Calculated properties

## clean Cu(111), reaction [C4H7O2]* + HfCp(NMe2)3 → NMe2* + [C4H7O2]Hf(C5H5)(NMe2)2* (HfCp(NMe2)3 = (cyclopentadienyl)tris(dimethylamido)hafnium) at a full inhibitor layer of butanoic acid (bound by nPrCOOH → C4H7O2* + ½ H2; 6.1 per nm²), supercell area 1.48 nm², p_gas = 10 Pa
transition-state theory on optB88-vdW//r2SCAN+rVV10 results
remark: not checked against measurements; a surface atom is drawn up, over an unknown barrier; from a constrained structure, not a true saddle; the final products' energy is unknown; with estimated vibrations
log10 of the net rate per site in s⁻¹, ignoring competing reactions (150 °C): -61.1
log10 of the net rate per site in s⁻¹, ignoring competing reactions (250 °C): -50.0
log10 of the net rate per site in s⁻¹, ignoring competing reactions (350 °C): -42.3

## amorphous HfO2 film surface with an areal OH density of 6.7/nm², reaction [CHO2]* + Hf(NMe2)4 → NMe2* + [CHO2]Hf(NMe2)3* (Hf(NMe2)4 = tetrakis(dimethylamido)hafnium) at a full inhibitor layer of HCOOH (bound by HCOOH + OH* → CHO2* + H2O; 6.7 per nm²), less one molecule per cell,, slab cell with a surface area of 1.19 nm²
ωB97M-V//r2SCAN+rVV10 results
remark: not checked against measurements; one patch of a glass that a learned potential made
reaction energy (from the separated reactants to the adsorbed products): -1.84 eV

## bare TiN(100), reaction [C6H5O]* + Ru(tmm)(CO)3 → [C6H5O]Ru(tmm)(CO)2* + CO (Ru(tmm)(CO)3 = tricarbonyl(trimethylenemethane)ruthenium) at a full inhibitor layer of phenol (bound by phenol → C6H5O* + ½ H2; 5.6 per nm²), less one molecule per cell,, 1.78 nm² cell, gas at 10 Pa
transition-state theory on optB88-vdW//r2SCAN+rVV10 results
remark: not checked against measurements; from a constrained structure, not a true saddle; with estimated vibrations
log10 of the rate constant of the reaction from the adsorbed state in s⁻¹ (250 °C): -60.1

## clean W(110), reaction HfCl4 → HfCl3* + Cl* at a full inhibitor layer of 1-octanethiol (bound by OctSH → C8H17S* + ½ H2; 6.1 per nm²), less one molecule per cell,, slab cell with a surface area of 1.48 nm²
rev-vdW-DF2//r2SCAN+rVV10 results
remark: not checked against measurements; the inhibitors move aside, over an unknown barrier; the top may be a constrained point on the way into the layer
transition-state energy (relative to the separated reactants): 0.97 eV
shift of the transition-state energy by the inhibitor (inhibited less uninhibited surface, each at its best site): 3.59 eV

## amorphous SiO2 film surface with an areal OH density of 4.1/nm², reaction O-[C3H9Si]* + Ir(MeCp)(chd) → O-Ir(chd)* + [C3H9Si]MeCp (Ir(MeCp)(chd) = (1,3-cyclohexadiene)(methylcyclopentadienyl)iridium) at a full inhibitor layer of (dimethylamino)trimethylsilane (bound by SiMe3(NMe2) + H* → SiC3H9* + C2H7N; 2.8 per nm²), supercell area 1.45 nm², p_gas = 10 Pa
transition-state theory on r2SCAN+rVV10 results
remark: not checked against measurements; from a constrained structure, not a true saddle; one patch of a glass that a learned potential made; the final products' energy is unknown; the slab has a lower form; with estimated vibrations
log10 of the net rate per site in s⁻¹, ignoring competing reactions (150 °C): -48.3
log10 of the net rate per site in s⁻¹, ignoring competing reactions (250 °C): -39.4
log10 of the net rate per site in s⁻¹, ignoring competing reactions (350 °C): -33.4

## clean Ru(0001), reaction Ru(tmm)(CO)3 → C7H5O3Ru* + H* (by C-H scission; Ru(tmm)(CO)3 = tricarbonyl(trimethylenemethane)ruthenium) at a full inhibitor layer of FC6H4NH2 (bound by FC6H4NH2 → C6H5NF* + ½ H2; 2.5 per nm²), less one molecule per cell,, slab cell with a surface area of 1.57 nm²
optB88-vdW//r2SCAN+rVV10 results
remark: not checked against measurements; the top may be a constrained point on the way into the layer
transition-state energy (relative to the separated reactants): -0.09 eV
shift of the transition-state energy by the inhibitor (inhibited less uninhibited surface, each at its best site): 2.63 eV

## pristine amorphous Al2O3, reaction HfCl4 → HfCl3* + Cl* at a full inhibitor layer of aniline (bound by aniline → C6H6N* + H*; 2.7 per nm²), less one molecule per cell,, slab cell with a surface area of 1.11 nm²
r2SCAN+rVV10 results
remark: one patch of a glass that a learned potential made
Bader charge of the reacting O atom at the transition state: -1.56 e
Bader charge of the reacting Al atom at the transition state: 2.58 e
Bader charge of the reacting Hf atom at the transition state: 2.48 e
Bader charge of the reacting Cl atom at the transition state: -0.84 e